Simulation summary

Compound  Symmetry  Case  Functional  Result
Lu2CoZrO6  Fm-3m  -  r2SCAN+rVV10  DOS near EF (about ±0.2 eV) 0.428 states/eV per atom; spin polarisation in the vicinity of the Fermi level -97.16 %; maximum atom-resolved spin moment 2.558 μ_B
InGaAlP3  P3m1  +1.5% biaxial strain in the (11-20) plane  HSE06@PBE  calculated lowest direct bandgap 1.855 eV
Zn5CdO6  P3m1, No. 156  at the lattice parameters of MgZn5O6  DFT (PBE)  mean nearest-neighbor separation 1.976 Å; average distance from the Cd site to its 4 nearest neighbors 2.147 Å
TiNb3CN3  P4/mmm  +1% biaxial strain in the (001) plane  r2SCAN meta-GGA  cell volume per atom 11 A^3/atom
FePd  C2/m, No. 12  -  PET-OMat-S (machine-learned potential)  shear modulus (VRH average) 72.65 GPa; Hill-averaged Young's modulus 194.8 GPa; Poisson's ratio from the Hill-averaged bulk and shear moduli 0.341; longitudinal sound speed in the polycrystalline material 5.334 km s⁻¹; transverse acoustic velocity vT in polycrystalline form 2.622 km s⁻¹; Debye temperature (elastic) 375.2 K
LaScAl2O6  I-42m  -  WC  hole effective mass (harmonic mean over directions) 1.018 m_0
cubic manganese hexafluorozirconate  Fm-3m, No. 225  -  DFT (PBEsol)  cell volume per atom 17 A^3/atom
TlSbI4  Cmmm, No. 65  -  DFT (PBE)  me* 0.27 m_0
Ba2RuNbO6  P4/mmm  -  DFT (PBE)  density 6.879 g/cc; mean nearest-neighbor separation 2.175 Å; lattice parameter along the a axis 4.102 Å; c-axis length 8.100 Å; average distance from the Ru site to its 6 nearest neighbors 2.061 Å
Zn2HgCdS4  Cm, No. 8  -  AM05  hole effective mass (harmonic mean over directions) 0.300 m_0; shear modulus (VRH average) 21.96 GPa; Hill-averaged Young's modulus 59.15 GPa; Poisson's ratio from the Hill-averaged bulk and shear moduli 0.346; longitudinal sound speed in the polycrystalline material 4.211 km s⁻¹
Ni3Co3FeMn  R-3m, No. 166  (0001) in-plane biaxial strain of -0.75%  MACE-MPA-0 (machine-learned potential)  ΔE vs. the undeformed cell 1.604 meV/atom; mean in-plane stress σ∥ (positive = tensile) -3.094 GPa
InSc3Y2N6  C2/m, No. 12  -  PET-OMAD-S+D3(BJ) (machine-learned potential)  cell volume per atom 12 A^3/atom